Sc$_{2}$ZnAl$_{3}$ (P6$_{3}$/mmc) by vdW-DF3-opt2 => mean density of states in a window of roughly ±0.4 eV centred on E$_{F}$ 0.702 states/eV per atom
Zr$_{3}$Te$_{2}$ (I4/mmm) by BEEF-vdW => mean density of states in a window of roughly ±0.4 eV centred on E$_{F}$ 0.717 states/eV per atom